Simulation summary

1. H-covered Si(111), reaction Si2H6(g) + H* → SiH3* + SiH4(g) (exchange with a surface group; the molecule's Si atom gives one of its own H atoms to the leaving group, and takes the surface's) at a surface Si atom, cell cross-section 1.15 nm² parallel to the surface: RPBE//r²SCAN+rVV10 (remark: not checked against measurements) binding energy before reaction (negative if bound) 0.19 eV, energy change on going from the separated reactants to the separated products -0.07 eV, reaction energy from separated reactants to adsorbed products, before desorption 0.02 eV, desorption energy of the gas-phase product -0.09 eV
2. otherwise H-terminated Si(001)-(2×1), reaction SbH3(g) → SbH2* + H* (dissociative adsorption; SbH2 goes to the Ge atom and H to the Si atom) at the two atoms of one dimer (bare Si and bare Ge), cell cross-section 2.36 nm² parallel to the surface: HSE06-D3(BJ)//r²SCAN+rVV10 (remark: not checked against measurements) binding energy before reaction (negative if bound) -1.07 eV, E(product) − E(separated reactants) -2.68 eV
3. clean Ge(001)-2×1, reaction SiH2Cl2(g) → SiH2Cl* + Cl* (dissociative adsorption; the two halves go to facing atoms of two dimer rows) at whichever two nearby dimer atoms give the lowest path (bare Ge and bare Ge), 2.56 nm² cell: rev-vdW-DF2//r²SCAN+rVV10 (remark: not checked against measurements) binding energy before reaction (negative if bound) -0.44 eV, E(product) − E(separated reactants) -0.95 eV
4. amorphous SiO2 with 4.1 OH per nm², reaction O-H* + SiMe2(NMe2)2 → O-SiMe(NMe2)2* + CH4 (first ligand exchange), 1.45 nm² cell: ωB97M-V//r²SCAN+rVV10 (remark: not checked against measurements; one patch of a glass that a learned potential made) binding energy before reaction (negative if bound) -1.14 eV, energy change on going from the separated reactants to the separated products -2.21 eV
5. bare AlN(0001) with a (2×2) Al adatom reconstruction, reaction SiH4(g) → SiH3* + H* (dissociative adsorption; SiH3 goes to the Al adatom and H to the Al rest atom) at an adatom and the nearest rest atom (bare Al and bare Al), calculated in a cell of 1.00 square nanometers: r²SCAN+rVV10 (remark: not checked against measurements) initial-state adsorption energy ΔE_ads (negative if energetically favourable) -0.58 eV
6. clean Si(001)-2×1, with one P atom in the nearest like top site that isn't bonded to the site, reaction BH3(g) → BH2* + H* (dissociative adsorption) at the two atoms of one dimer (bare Si and bare Si), 2.36 nm² cell: r²SCAN+rVV10 (remark: not checked against measurements) binding energy before reaction (negative if bound) -2.22 eV, E(product) − E(separated reactants) -2.20 eV
7. clean Si(001)-2×1 with a single As atom immediately beneath the site, reaction AsH3(g) → AsH2* + H* (dissociative adsorption) at the two atoms of one dimer (bare Si and bare Si), cell cross-section 2.36 nm² parallel to the surface: r²SCAN+rVV10 (remark: not checked against measurements) binding energy before reaction (negative if bound) -0.97 eV, E(product) − E(separated reactants) -2.34 eV
8. β-Si3N4(0001) with 6.0 F and 6.0 NH per nm², ligand transfer F* + BCl3 → Cl* + BFCl2, which hands Cl to a top Si atom (originally bonded to 3 N and 1 F), 1.50 nm² cell: r²SCAN+rVV10 (remark: not checked against measurements) initial-state adsorption energy E_ads (negative values indicate binding) -0.39 eV, energy change of reaction, separated reactants to products after desorption 0.05 eV, reaction energy from the separated reactants to the adsorbed products, before desorption -0.25 eV, desorption energy of the volatile product 0.30 eV
9. fluorinated (-111)-oriented slab of monoclinic HfO2 with 18.3 × 10¹⁴ fluorine atoms per cm², ligand transfer F* + SiCl4 → Cl* + SiFCl3, which hands Cl to a top Hf atom (originally bonded to 5 F and 3 O; already with 1 Cl in place of as many F), simulation cell with a 1.31 nm² cross-section parallel to the surface: ωB97M-V//r²SCAN+rVV10 (remark: not checked against measurements; the starting surface has a lower form; the surface is metastable, as it has a lower form) initial-state adsorption energy E_ads (negative values indicate binding) -0.50 eV, energy change of reaction, separated reactants to products after desorption 1.25 eV, reaction energy from the separated reactants to the adsorbed products, before desorption 0.19 eV, desorption energy of the volatile product 1.06 eV
10. bare GaN(10-10) surface, reaction NH2N(CH3)2(g) → NH2* + N(CH3)2* (dissociative adsorption; NH2 goes to the N atom and N(CH3)2 to the Ga atom) at two top atoms that surface each other across a trough (bare Ga and bare N), cell cross-section 1.32 nm² parallel to the surface: RPBE//r²SCAN+rVV10 (remark: not checked against measurements) binding energy before reaction (negative if bound) -1.05 eV, E(product) − E(separated reactants) -0.33 eV
11. (111)-oriented bixbyite Y2O3 with a clean surface, ligand transfer O* + SOCl2 → O-SOCl* + Cl*, which hands Cl to a top Y atom (originally bonded to 5 O), simulation cell with a 1.94 nm² cross-section parallel to the surface: rev-vdW-DF2//r²SCAN+rVV10 (remark: not checked against measurements) initial-state adsorption energy E_ads (negative values indicate binding) -1.16 eV, energy of the product relative to the separated reactants -1.56 eV
12. clean m-ZrO2(-111), ligand transfer O* + SOCl2 → O-SOCl* + Cl*, which hands Cl to a top Zr atom (originally bonded to 6 O), simulation cell with a 1.33 nm² cross-section parallel to the surface: rev-vdW-DF2//r²SCAN+rVV10 (remark: not checked against measurements) initial-state adsorption energy E_ads (negative values indicate binding) -0.98 eV
13. CuCl2(001) slab, ligand transfer Cl* + HCOOH → HCOO* + HCl, which hands HCOO to a top Cu atom (originally bonded to 4 Cl), simulation cell with a 1.67 nm² cross-section parallel to the surface: HSE06-D3(BJ)//r²SCAN+rVV10 (remark: not checked against measurements; a lower magnetic state may exist) initial-state adsorption energy E_ads (negative values indicate binding) -0.23 eV, energy change of reaction, separated reactants to products after desorption 0.83 eV, reaction energy from the separated reactants to the adsorbed products, before desorption 0.60 eV, desorption energy of the volatile product 0.24 eV
14. β-Ga2O3(010), hydroxylated, terminal OH 5.8 nm⁻², bridging OH 5.8 nm⁻², reaction O-H* + SnMe(NMe2)3 → O-SnMe(NMe2)2* + HNMe2 (first ligand exchange), cell cross-section 1.37 nm² parallel to the surface: r²SCAN+rVV10 (remark: not checked against measurements) binding energy before reaction (negative if bound) -1.23 eV, energy change on going from the separated reactants to the separated products -0.86 eV, energy change from the separated reactants to the separated products, at the energetically preferred site found -1.81 eV, reaction energy from separated reactants to adsorbed products, before desorption -1.98 eV, desorption energy of the gas-phase product 1.12 eV
15. clean Si0.75Ge0.25(001)-(2×1) surface, pseudomorphically strained to Si (−1.0% strain), reaction GeH4(g) → GeH3* + H* (dissociative adsorption) at the two atoms of one dimer (bare Ge and bare Ge), cell cross-section 2.36 nm² parallel to the surface: r²SCAN+rVV10 (remark: not checked against measurements; one random arrangement of the alloy) binding energy before reaction (negative if bound) -0.42 eV, E(product) − E(separated reactants) -1.72 eV
16. hydrogen-terminated 4H-SiC (000-1) with bilayer-height steps, reaction SiH2(g) + H* → SiH3* (insertion in a surface bond) at a surface Si atom at a step's edge, cell cross-section 2.62 nm² parallel to the surface: ωB97M-V//r²SCAN+rVV10 (remark: not checked against measurements; a structure isn't fully relaxed) binding energy before reaction (negative if bound) -0.97 eV, E(product) − E(separated reactants) -2.33 eV
17. LaF3(0001) slab, ligand transfer F* + SiCl4 → Cl* + SiFCl3, which hands Cl to a top La atom (originally bonded to 9 F), simulation cell with a 1.33 nm² cross-section parallel to the surface: r²SCAN+rVV10 (remark: not checked against measurements; other bonds change too) initial-state adsorption energy E_ads (negative values indicate binding) -0.63 eV, energy change of reaction, separated reactants to products after desorption -0.70 eV, reaction energy from the separated reactants to the adsorbed products, before desorption -1.35 eV, desorption energy of the volatile product 0.65 eV
18. monolayer MoS2, with one top S in 16 missing, etch step CHF3(g) → CHF2 (on 1 S) + F (on 2 Mo) (CHF3 breaking its C-F bond), simulation cell with a 1.40 nm² cross-section parallel to the surface: HSE06-D3(BJ)//r²SCAN+rVV10 (remark: not checked against measurements) initial-state adsorption energy E_ads (negative values indicate binding) -0.23 eV, energy of the product relative to the separated reactants 1.07 eV
19. clean GaAs(001)-β2(2×4), reaction Zn(CH3)2(g) → ZnCH3* + CH3* (dissociative adsorption) at the two atoms of one dimer (bare As and bare As), the dimer is a top one, 2.55 nm² cell: r²SCAN+rVV10 (remark: not checked against measurements) binding energy before reaction (negative if bound) -0.49 eV, E(product) − E(separated reactants) -0.75 eV
20. amorphous InGaZnO4 with 6.9×10¹⁴ OH/cm², reaction O-Ta(NtBu)(NEt2)2* + H2O → O-Ta(NtBu)(NEt2)(OH)* + HNEt2 (co-reactant's ligand exchange; following O-H* + Ta(NtBu)(NEt2)3 → O-Ta(NtBu)(NEt2)2* + HNEt2; the grafted Ta is bonded to two O of the surface), cell cross-section 1.16 nm² parallel to the surface: r²SCAN+rVV10 (remark: not checked against measurements; one patch of a glass that a learned potential made; the reference surface relaxed to a lower form) binding energy before reaction (negative if bound) -1.01 eV, energy change on going from the separated reactants to the separated products -0.17 eV, energy change from the separated reactants to the separated products, at the energetically preferred site found -0.41 eV, reaction energy from separated reactants to adsorbed products, before desorption -0.83 eV, desorption energy of the gas-phase product 0.66 eV
21. hydroxylated anatase TiO2(001), with 4.7 terminal OH per nm², etch step *Ti + *OH + HBr(g) → *Ti-Br + H2O(g) (HBr turning OH into H2O), simulation cell with a 1.28 nm² cross-section parallel to the surface: RPBE//r²SCAN+rVV10 (remark: not checked against measurements) initial-state adsorption energy E_ads (negative values indicate binding) -0.11 eV, energy change of reaction, separated reactants to products after desorption 1.44 eV, reaction energy from the separated reactants to the adsorbed products, before desorption 0.17 eV
22. α-AlF3(01-12) (CN = 5 site), ligand transfer F* + HCOOH → HCOO* + HF, which hands HCOO to a top Al atom (originally bonded to 5 F), simulation cell with a 1.92 nm² cross-section parallel to the surface: ωB97M-V//r²SCAN+rVV10 (remark: not checked against measurements) initial-state adsorption energy E_ads (negative values indicate binding) -2.10 eV, energy change of reaction, separated reactants to products after desorption -1.13 eV, reaction energy from the separated reactants to the adsorbed products, before desorption -2.04 eV, desorption energy of the volatile product 0.91 eV
23. W(110), with half a layer of O in threefold hollows (2×1), etch step HCl(g) → Cl (on 3 W) + H (on 1 O) (HCl splitting its H-Cl bond, starting over W and O), simulation cell with a 1.13 nm² cross-section parallel to the surface: r²SCAN+rVV10 (remark: not checked against measurements) initial-state adsorption energy E_ads (negative values indicate binding) -0.35 eV, energy of the product relative to the separated reactants -1.26 eV
24. amorphous Ta2O5 with 4.7 OH per nm², reaction O-H* + TaCl5 → O-TaCl4* + HCl (first ligand exchange), 1.27 nm² cell: r²SCAN+rVV10 (remark: not checked against measurements; one patch of a glass that a learned potential made; other bonds change too) binding energy before reaction (negative if bound) -2.54 eV, energy change on going from the separated reactants to the separated products -1.46 eV, reaction energy from separated reactants to adsorbed products, before desorption -1.98 eV, desorption energy of the gas-phase product 0.52 eV